Computed values

| Crystal | Symmetry | Functional | Net magnetic moment [μB per atom] |
|---|---|---|---|
| YWMnSi2 | I-4m2 | r2SCAN meta-GGA | 0.52 |
| CsOsTaO6 | Imma | r2SCAN meta-GGA | 0.22 |
| VMnFeGe | F-43m | r2SCAN meta-GGA | 0.00 |
| CoPt5Cu4 | P4/mmm | r2SCAN meta-GGA | 0.28 |
| LaZrSn | I4/mmm | r2SCAN meta-GGA | 0.61 |
| Na3Ce2NpSe6 | C2/m | r2SCAN+rVV10 | 0.50 |
| Cs3SrNi2F9 | P-3m1 | r2SCAN+U | 0.00 |
| Ba4Sr2Ca5 | Pbam | r2SCAN meta-GGA | 0.00 |